r2SCAN shifted to the HSE06 gap gives F₉Na₂PuRb₃ (P3̄m1, no. 164) a threshold energy for direct absorption of 1 per micrometer of 4.78 eV, a calculated onset–gap separation (E_onset − E_gap) of 0.93 eV, a threshold energy for direct absorption of 10 per micrometer of 7.51 eV, an optical absorption coefficient for vertical transitions at a wavelength of 589 nm of 0.00 per μm and a η_max of an ideal 0.5 μm thick solar cell (direct transitions only) of 0.0 %.
r2SCAN meta-GGA gives GaMn₃Ni₄ (I4/mmm, no. 139) a cell volume per atom of 12 A^3/atom.